Y2OSeF2 in R-3m / optB86b-vdW / calculated lowest direct bandgap: 2.888 eV